compound  case  method  number of broken back bonds in the cell
clean p(2×2)-reconstructed Si(100) surface with asymmetric (buckled) dimers after uptake of 3.4 HCl/nm²  1.18 nm^2 surface supercell  r2SCAN+rVV10  0.0